Simulation summary

According to r2SCAN+rVV10, the reaction Si-O + HCl → Si-Cl + H-O of one molecule with one Si-O bond in organosilicate glass (SiCOH) with two methyl groups to three Si (modelled as Si27C18O45H54) (at one 1.62 Å bond picked as typical, with the attacked Si bonded to 4 O, and the leaving O to 2 Si at an angle of 145° to the bond, in the product) (remark: the glass is a bond-switching model) has a Bader charge on the attacked Si atom of 3.20 e, a Bader charge of the leaving oxygen of -1.46 e, a Bader charge of the molecule-derived Cl of -0.76 e and a Bader charge on the transferred H atom of 0.64 e.